DFT results

Task: estimate the ωB97M-V/SMD//B3LYP-D4 result for the aqueous oxidation of the Si-Si bond of SiH(SiH3)F-SiH3 (a cluster model of silicon) by H2O2 (3 further explicit waters, etchant at 1 mol/L, multistep oxidation) (remark: this method missed its lab check).
Answer: electronic energy of the reactant complex relative to the isolated reactants -33.5 kJ/mol, ΔE_el(separated reactants → TS1, Si–O formation + H transfer) -7.0 kJ/mol, E_elec rel. to isolated reactants (INT, adduct) -7.1 kJ/mol, electronic energy of the second transition state relative to the separated reactants (Si-O forms, Si-Si breaks, O-O breaks and H transfer) 18.5 kJ/mol and electronic energy ΔE of the product complex referenced to the free reactants -564.8 kJ/mol

Task: estimate the ωB97M-V/SMD//B3LYP-D4 result for the aqueous cleavage of the Ga-O bond of Ga(OH)2(H2O)-OZn(OH)(H2O)2 (a cluster model of an oxide of In, Ga, Zn or Sn, such as IGZO or ITO) by HF2⁻ (3 added explicit waters, c(etchant) = 1 mol/L, via initial addition of the new group to the metal) (remark: this method missed its lab check; includes the metal's uptake of water; the metal may hold too few waters; forms with a further bridge, which can be much lower, were left out).
Answer: electronic energy of the reactant complex relative to the isolated reactants -99.8 kJ/mol, electronic energy of the first saddle point (Ga–F bond formation) measured from the separated reactants -88.1 kJ/mol, reaction intermediate electronic energy (bond not yet cleaved, incoming non-water group coordinated to the metal, zero at infinitely separated reactants) -98.0 kJ/mol, electronic energy of TS2 (Ga-O bond cleavage) relative to the separated reactants -72.4 kJ/mol and electronic energy ΔE of the product complex referenced to the free reactants -94.8 kJ/mol

Q: What does ωB97M-V/SMD//B3LYP-D4 give for the aqueous-phase peroxyacetic acid oxidation of the Ge-H bond in a Ge(SiH3)F2-H cluster representing SiGe (1 M etchant, +3 explicit H2O, multi-step oxidation) (remark: this method missed its lab check)?
A: The electronic energy of the reactant complex relative to the isolated reactants is -34.9 kJ/mol, the ΔE_el(separated reactants → TS1, Ge–O formation + H transfer) is -19.0 kJ/mol, the E_elec rel. to isolated reactants (INT, adduct) is -19.9 kJ/mol and the electronic energy ΔE of the product complex referenced to the free reactants is -434.3 kJ/mol.

Q: What does ωB97M-V/SMD//B3LYP-D4 give for the Si-N bond-breaking reaction in wet etching of silicon nitride (modeled as a Si(NHSiH3)2F-NHSiH3 cluster) by aqueous OH⁻ with N(CH3)4⁺ (extra explicit H2O: 3, etchant: 1 mol/L, preassociated, mechanism: associative) (remark: this method missed its lab check)?
A: The electronic energy of the reactant complex relative to the isolated reactants is -43.1 kJ/mol, the electronic energy of the first saddle point (Si–O bond formation) measured from the separated reactants is -24.6 kJ/mol, the E_el(INT1, adduct) − E_el(separated reactants) is -104.9 kJ/mol, the electronic energy of the second transition state (hydrogen transfer) with respect to the isolated reactants is -67.5 kJ/mol, the relative electronic energy of the second intermediate (adduct, separated reactants set to zero) is -73.7 kJ/mol and the third-transition-state electronic energy ΔE measured from the isolated reactants (Si–N bond scission accompanied by H transfer) is -63.0 kJ/mol.